First-principles data

- germanium dangling bond back-bonded to three germanium atoms near the interface of GeO₂ with Ge(001), 1.5 Å into the Ge from interface 2, total charge +1, reaction: Ge-H + H in a bond of the channel → bare Ge + H2: DFT (r2SCAN) (remark: one path at one site in one model; an end point may not be fully relaxed; more than one step, with one saddle converged; not checked against measurements) barrier for the forward reaction 0.71 eV
- bare Ge(100) in the p(2×2) buckled-dimer reconstruction, C atom (bonded to H and 2 C) of intact adsorbed acetylacetone (enol), adsorbate coverage of 0.78 per nm²: r²SCAN on r²SCAN+rVV10 geometries ground-state partial charge on C from Bader analysis 0.10 e, Bader atomic charge q(C) in the core-hole final state, hole charge counted -1.22 e, Bader electron gain ΔN of the adsorbate in response to core ionization (overestimates the transferred charge) 0.34
- aqueous Si-O scission with H₂F₃⁻ as the etching species (Si(OSiH₃)(OH)₂-OSiH₃ cluster for SiO₂), associative pathway, 3 additional explicit waters, etchant concentration 1 mol/L: PBE0-D3(BJ)/SMD//B3LYP-D4 (remark: this method missed its lab check) free energy of the pre-reaction complex with respect to the isolated reactants at 25 °C 8.1 kJ/mol, ΔG of TS1 for Si-F bond formation at 25 °C with respect to the separate reactants 57.6 kJ/mol, Gibbs energy of the addition intermediate at 25 °C measured from the isolated reactants 33.4 kJ/mol, G_rel of the second TS (Si–O bond rupture with 2 H transfers, 25 °C, isolated reactants = 0) 42.5 kJ/mol, ΔGPC relative to isolated reactants (T = 25 °C) 8.9 kJ/mol
- pair of neutral C and Cs atoms in vacuum, most stable electronic state found, E = 0 for the dissociated atoms: scalar-relativistic CCSD(T) (remark: not checked against measurements) interaction energy ΔE_int at 0.45 Å 949.5 eV, interaction energy ΔE_int at 0.5 Å 709.9 eV, interaction energy ΔE_int at 0.6 Å 410.8 eV, interaction energy ΔE_int at 0.7 Å 252.0 eV, interaction energy ΔE_int at 0.8 Å 162.7 eV, interaction energy ΔE_int at 0.9 Å 107.8 eV
- ZrB2 (P6/mmm), Al migration by the vacancy mechanism, on Zr's site, paired with a vacancy of Zr: HSE06 on r²SCAN geometries (remark: not checked against measurements; a hybrid on so coarse a k-mesh is unreliable in a metal; activation energies built on it missed their lab check) migration barrier within the (001) plane 5.03 eV
- S in fcc Cu at the Σ = 11 symmetric tilt boundary, GB plane (332), rotation axis [1-10], area per solute atom of 1.20 nm²: DFT-PBEsol (remark: the same calculation in r2SCAN missed its lab check) E_seg at the most favorable segregation site, relative to a substitutional site in bulk Cu (negative if bound) -0.63 eV
- fluorinated β-Ga₂O₃ (010) surface with an F coverage of 11.6 nm⁻², ligand transfer F* + Zn(C2H5)2 → C2H5* + ZnF(C2H5), which hands C2H5 to a top Ga atom (originally bonded to 3 F and 2 O), A = 1.37 nm² per surface cell: rev-vdW-DF2//r²SCAN+rVV10 (remark: not checked against measurements; the product has a lower form; the surface is metastable, as it has a lower form) energy of the separated products relative to the separated reactants 0.22 eV, E_des of the gaseous product 1.84 eV
- gaseous PtOF2, name: difluorooxoplatinum: ωB97M-V//ωB97X-D3(BJ) Pt 5d component of the MO emptied upon vertical ionization 57 %, F 2p component of the MO emptied upon vertical ionization 42 %, √⟨r²⟩ of the orbital emptied upon vertical ionization 1.4 Å